Computed values

At the BEEF-vdW level, chalcostibite CuSbS₂ in Pnma shows a calculated minimum direct band gap of 0.852 eV. As measured, it has a smallest direct gap of 1.6 eV (300 K, optical absorption). At the PET-MAD-S 1.6 (machine-learned potential) level, AlBP₂ in P-4m2 (uniaxially strained by -1.5% along [110]) shows a volume per atom of 15.7 Å3/atom. At the DFT (r2SCAN) level, WSi in P2₁3 shows an electronic DOS in a window of about ±0.2 eV centered on the Fermi energy of 0.541 states/eV per atom. According to DFT (r2SCAN), ZrGaAl2 in I4/mmm (at 10 GPa) (remark: doubtful) has a minimum optical phonon frequency ω_min at the Γ point (imaginary modes negative) of 85.80 cm-1. At the DFT (PBEsol) level, Ir₅Ni in P4/mmm (+2% isotropic strain within the (110) plane) shows a minimum optical phonon frequency ω_min at the Γ point (imaginary modes negative) of 69.14 cm-1. According to DFT (PBEsol), Mg₄ZnCdSe₆ in C2/m (remark: doubtful) has a ⟨ε_∞⟩ of 8.228 and a n_∞ (orientational average) of 2.868. According to MS-PBEl, Pt₂CuB in Imma (remark: doubtful: it includes the strain energy of another functional's geometry) has an enthalpy of formation of -0.05 eV atom⁻¹. At the PET-MAD-S 1.6 (machine-learned potential) level, InGaB₂P₄ in Amm2 shows a minimum optical phonon frequency ω_min at the Γ point (imaginary modes negative) of 76.23 cm-1. According to rSCAN, LiNbPtCd in F-43m has an enthalpy of formation of -0.36 eV atom⁻¹. According to DFT (r2SCAN), Au4CuIn in C2/m (on the lattice of Au4AgIn) has an electronic DOS in a window of about ±0.2 eV centered on the Fermi energy of 0.306 states/eV per atom, a Drude plasma energy ħω_p averaged over directions of 7.979 eV and a direction-averaged ρλ of 9.600 10⁻¹⁶ Ω m². According to PET-MAD-S 1.6 (machine-learned potential), V₄CuRe₃As₄ in I4mm has a frequency of the highest optical mode at Γ in the computed cell of 352.4 cm-1. At the vdW-DF2 level, Rb₂CdF₄ in I4/mmm shows an electron band mass of 0.51 m0.